- aluminum nitride, Y atom occupying an Al lattice site neighboring a Si atom occupying an Al lattice site, charge 0, C1 symmetry, atom: the defect's Si, with 4 N as neighbours: PBEsol at r²SCAN's lattice highest single-atom vibrational wavenumber with all other atoms frozen 554 cm⁻¹
- gaseous Rh(iPr-amd), name: (N,N'-diisopropylacetamidinato)rhodium: binary-encounter-Bethe (BEB) theory on G0W0 levels//ωB97X-D3(BJ) (remark: not checked against measurements; a ground state's spin is unsure; spin-contaminated) electron-impact TICS at 8 eV 0.983 Å², electron-impact TICS at 10 eV 2.77 Å², electron-impact TICS at 12 eV 4.70 Å², electron-impact TICS at 15 eV 8.85 Å², electron-impact TICS at 20 eV 16.8 Å², electron-impact TICS at 30 eV 27.7 Å²
- Ta substituting for one Si atom at a depth of 0.4 Å in Si-terminated ZrSi2(021), axes c < a < b, Ta relaxes off the site: BEEF-vdW on rescaled rev-vdW-DF2 geometries (remark: the same calculation in rev-vdW-DF2 missed its lab check on pure metals; metastable, as a structure with a displaced host atom lies lower) E_sub (Ta replacing Si, solid Ta and Si as references) 2.77 eV, solute segregation energy (zero at the corresponding site 5.3 Å deep, negative where this site is more stable) 0.02 eV
- gas-phase dissociative ionization e⁻ + NbPhF4 → NbF4⁺ + Ph + 2 e⁻: r²SCAN-D4//ωB97X-D3(BJ) (remark: not checked against measurements) thermochemical reaction threshold ΔE(0 K) 10.80 eV
- tetragonal Al3Ru2 (space group I4/mmm), argon trapped by the aluminum vacancy, the lowest of the inequivalent Al sites: PBEsol on rescaled r²SCAN geometries (remark: not checked against measurements; the small cell strains the interstitial, raising its energy) log10 of the vacancy concentration per host atom required to trap 50% of the Ar at 100 °C -74.8, log10 of the vacancy concentration per host atom required to trap 50% of the Ar at 400 °C -41.8, log10 of the vacancy concentration per host atom required to trap 50% of the Ar at 800 °C -26.5
- solid Cu(C5H2F7N2)2 (C5H2F7N2 has SMILES N=C(C(F)=C([NH-])C(F)(F)F)C(F)(F)F), molecular crystal, space group P42/n, 4 formula units per primitive cell: rev-vdW-DF2 (remark: this method missed its lab check on differences between like compounds; this functional's sublimation energies depend on the pseudopotentials) static energy of sublimation ΔE_sub, phonons and molecular vibrations excluded 111.1 kJ/mol, ΔH_sub(298 K) 106.6 kJ/mol, cohesive energy of the crystal relative to unrelaxed molecules 120.8 kJ/mol, single-molecule energy change on optimisation in vacuo from the solid-state geometry -9.7 kJ/mol
- gas-phase abstraction Al(CH3CH(CH3)O)(CH3)2 + NH2 → Al(CH3CH(CH3)O)(CH2)(CH3) + NH3: ωB97X-D3(BJ) ΔS‡(298 K, 1 bar) relative to separated reactants on the doublet surface -169.6 J/(mol K), ΔZPE‡ (doublet, relative to separated reactants) 2.4 kJ/mol
- isolated ZnO(0001) slab of 10 cation planes built from the P6_3mc wurtzite phase, 2×2 cell, with 2 × (F⁻ added on the positive face and H⁺ added on the negative face) per 36 Å² cell: one-shot HSE06 on r²SCAN+rVV10 orbitals and geometries (remark: not checked against measurements; sensitive to the arrangement of H; the k-mesh can miss a band edge) ionisation energy of the positively polarised face 7.91 eV, IP (P⁻ surface) 5.43 eV, E_vac − E_CBM at the positive polar face 5.65 eV, electron affinity of the negative polar surface 3.16 eV, calculated band gap E_g (counting any surface states) 2.26 eV